DFT results

the reaction Mo((CH3)3CN)2(N(CH3)2)2(g) + 7/2 CH3OH(g) → Mo(s) + 4 HN(CH3)2(g) + 7/2 CO(g) + 4 CH4(g) by ωB97M(2) with measured sublimation enthalpies (remark: the same calculation in ωB97M-V missed its lab check) → reaction enthalpy at 298 K 0.52 eV
gas-phase DEA reaction SnHI + e⁻ → SnH⁻ + I by B2GP-PLYP-D3(BJ)//ωB97X-D3(BJ) (remark: not checked against measurements) → thermochemical threshold energy at 0 K 1.67 eV
a-HfO2 (6.7 OH/nm²), reaction O-H* + HfCp2Me2 → O-Hf(C5H5)2Me* + CH4 (HfCp2Me2 = bis(cyclopentadienyl)dimethylhafnium) at a full inhibitor layer of aniline (bound by aniline + OH* → C6H6N* + H2O; 4.2 per nm²), less one molecule per cell,, 1.19 nm² surface unit cell by ωB97M-V//r²SCAN+rVV10 (remark: not checked against measurements; a surface atom is drawn up, over an unknown barrier; one patch of a glass that a learned potential made) → reaction energy (from the separated reactants to the adsorbed products) -0.70 eV, reaction energy (from the separated reactants to the separated products) -0.76 eV
bare CoSi2(111), ending in a Si-Co-Si trilayer, Si atom (bonded to 2 H, and to Co and Si of the surface) of intact adsorbed SiH2, coverage 0.91 per nm² by RPBE ΔSCF on r²SCAN+rVV10 geometries (remark: not checked against measurements) → core-level Si 2p3/2 binding-energy shift (relative to Si bonded to 2 H in gaseous SiH2, after adding the adsorbate-free surface's work function) -3.92 eV
gas-phase reaction CoCp(CO) + B(OH)(OSiH3)2 → CoH(OB(OSiH3)2)Cp(CO), second reactant: a molecular model of boron's hydroxyl; surface modeled: silica by PBE0-D3(BJ)//ωB97X-D3(BJ) (remark: not checked against measurements) → activation enthalpy at 298 K (from separated reactants, triplet path) 126.4 kJ/mol
polar orthorhombic (Pca21) ZrO2 with Al on 6.25% of the cation sites and compensating vacancies on 1.56% of the O sites, (111) film at +2% biaxial strain, one quasi-random Zr30Al2O63 cell, single domain, axis 1 the long one and 3 along the polarization as counted from fluorite by DFT (LDA) (remark: not checked against measurements) → piezoelectric constant e31 -1.43 C/m², piezoelectric constant e32 -2.13 C/m², piezoelectric constant e15 -0.22 C/m², piezoelectric constant e24 1.08 C/m²
amorphous In-Zn oxide (In:Zn = 1:1), O atom (neighbours In at 2.02 Å (which has 5 O), In at 2.06 Å (6 O), In at 2.16 Å (5 O)), defect-free, quenched sample 1, 1 eV broadening, energy scale calibrated to ZnO's measured peak by LAK with a full core hole on r²SCAN geometries (remark: such values missed their lab check; a learned potential made the glass) → onset of the O K-edge absorption (where the cross-section reaches 0.25 Mb) 531.23 eV, centroid of the O K-edge absorption (over 528 to 548 eV) 538.12 eV, peak energy of the O K-edge absorption (1st of 3 peaks) 533.4 eV, peak energy of the O K-edge absorption (2nd of 3 peaks) 539.2 eV, peak energy of the O K-edge absorption (3rd of 3 peaks) 544.8 eV
B/P co-doped amorphous silica (3 B and 2 P per 14 Si, Si28B6P4O75 supercell), one Cl2 molecule, min.-energy site, 1 cell, d(center–nearest atom) = 2.87 Å in pristine glass, min. contact d(Cl···O) = 2.40 Å by r²SCAN on r²SCAN+rVV10 geometries (remark: not checked against measurements; the glass is a bond-switching model) → solution energy (from the free gas, negative if bound) 0.12 eV
Ge-Ge bond breaking by HF in aqueous germanium etching (cluster model Ge(OH)3-GeH3), extra explicit waters: 3, etchant: 1 M, mechanism: associative by LC-ωPBE-D3(BJ)/SMD//B3LYP-D4 (remark: this method missed its lab check) → Gibbs energy of the reactant complex relative to the separated reactants (25 °C) 20.8 kJ/mol, Gibbs energy of the first intermediate relative to the separated reactants (adduct, 25 °C) 53.5 kJ/mol, Gibbs energy of the second intermediate relative to the separated reactants (with the bond broken and a new group on the center, 25 °C) 170.8 kJ/mol, Gibbs energy of the product complex relative to the separated reactants (25 °C) 22.4 kJ/mol
pristine Ru(0001), F atom (bonded to Si, and to Ru of the surface) of intact adsorbed SiMe3F, 0.99 nm⁻² coverage by r²SCAN+rVV10 (remark: at best metastable, as a reacted form is lower) → bond length F-Si 1.65 Å, bond length F-Ru (to the surface) 2.36 Å, height above the adsorbate-free surface's top heavy atom 2.4 Å
amorphous In-Ga-Zn oxide (In:Ga:Zn = 4:1:1), O atom (neighbours In at 2.14 Å (which has 5 O), In at 2.18 Å (5 O), In at 2.22 Å (4 O), In at 2.23 Å (5 O); 2.48 Å from the defect) at an O vacancy (charge 0; the missing O was bonded to 3 In; nearest metals In at 1.5 Å, In at 1.9 Å, In at 2.9 Å, In at 3.5 Å and In at 3.7 Å), 1 eV broadening, energy scale calibrated to ZnO's measured peak by r²SCAN with a full core hole (remark: not checked against measurements; a learned potential made the glass; the structure isn't a minimum in HSE06) → peak cross-section of the O K-edge absorption (1st of 2 peaks) 1.17 Mb, peak cross-section of the O K-edge absorption (2nd of 2 peaks) 0.78 Mb
amorphous InGaZnO4, O atom (neighbours Ga at 1.81 Å (which has 4 O), Zn at 1.86 Å (3 O), Zn at 2.03 Å (4 O); 3.14 Å from the defect) at an O vacancy (charge 0; the missing O was bonded to 1 In, 1 Ga and 1 Zn; nearest metals In at 1.6 Å, Ga at 1.7 Å, Zn at 2.2 Å, Zn at 3.0 Å and Ga at 3.6 Å) by LAK with a full core hole on r²SCAN geometries (remark: such values missed their lab check; a learned potential made the glass) → shift of the onset of the O K-edge absorption (relative to the same atom without the defect) -0.38 eV, shift of the centroid of the O K-edge absorption (relative to the same atom without the defect) 0.12 eV